DFT results

Formula	Space group	Theory	Remark	Highest zone-center phonon [cm-1]
As1 F1 Hf1 O4	C2/m	r2SCAN meta-GGA	without LO-TO splitting	970
Rb2CrF6	Fm-3m	r2SCAN+U	without LO-TO splitting	613
In(SeO3)F	P-1	r2SCAN meta-GGA	without LO-TO splitting	875
Al2 Mg1 N4 Si1	I4̄2m	r2SCAN meta-GGA	without LO-TO splitting	812
Li(O2)4	R-3m	r2SCAN+rVV10	without LO-TO splitting	1575
O3 Sr1	Aea2	r2SCAN meta-GGA	without LO-TO splitting	917
P3 Sn4	R3̄m	r2SCAN meta-GGA	without LO-TO splitting	249
Ca1 O7 Ti3	Pnma	r2SCAN meta-GGA	without LO-TO splitting	1033
Be1 F4 K2	Pnma	r2SCAN meta-GGA	without LO-TO splitting	876
Ba3YPd2O9	P63/mmc	r2SCAN meta-GGA	without LO-TO splitting	762
Fe2 Mg1 O5	Cmcm	PBEsol+U	without LO-TO splitting	712
Er4 Ge6 Ir7	Im3̄m	r2SCAN meta-GGA	without LO-TO splitting	244
L12 Pt₃Ag	Pm3̄m	r2SCAN meta-GGA	without LO-TO splitting	198
C40 TaSi2	P6222	r2SCAN meta-GGA	without LO-TO splitting	412
Ag2 C4 N4 S4 Zn1	C2/c	r2SCAN meta-GGA	without LO-TO splitting	2216
Ag2 Cr1 F1 Se2	Pmmn	r2SCAN meta-GGA	has imaginary modes; without LO-TO splitting	271